## Sr3In2P4 (Pnnm)
GW (G₀W₀@r²SCAN) results
calculated band gap E_g: 1.54 eV

## Sr4InBi (Pmmn)
HSE06 results
calculated band gap E_g: 0.00 eV

## Sc2NiGe (P21/m)
r2SCAN results
calculated band gap E_g: 0.00 eV

## RbCH4 (Pnma)
HSE06 results
calculated band gap E_g: 0.00 eV

## Pb6(BAs4O16)(AsO4) (P-4)
r2SCAN results
calculated band gap E_g: 3.66 eV

## ordered Hg0.5Cd0.5Te (R3m)
GW (G₀W₀@HSE06) results
calculated band gap E_g: 0.79 eV

## Fe4CoNi (C2/m)
r2SCAN results
calculated band gap E_g: 0.00 eV

## W3Mo (Cmmm)
r2SCAN results
calculated band gap E_g: 0.00 eV

## Tl3Dy2ErTe6 (C2/m)
HSE06 results
remark: 4f levels left out
calculated band gap E_g: 0.95 eV

## CdAl4O7 (C2/c)
GW (G₀W₀@r²SCAN) results
calculated band gap E_g: 6.13 eV

## tetragonal perovskite strontium tin oxide
HSE06 results
calculated band gap E_g: 3.48 eV
expt.: SrSnO3 (perovskite, Pnma): optical gap 4.06 eV

## discandium trisulfide (C2/c)
HSE06 results
calculated band gap E_g: 1.94 eV
expt.: Sc2S3 (Fddd): band gap 2.8 eV

## K2In2RuO6 (C2/m)
HSE06 results
calculated band gap E_g: 1.90 eV

## Ra2SrSc2O6 (I4/mmm)
r2SCAN results
calculated band gap E_g: 3.03 eV

## Y2Mg3Cu2 (C2/m)
r2SCAN results
calculated band gap E_g: 0.00 eV

## RaMn2As2 (I4/mmm)
r²SCAN+rVV10 results
calculated band gap E_g: 0.68 eV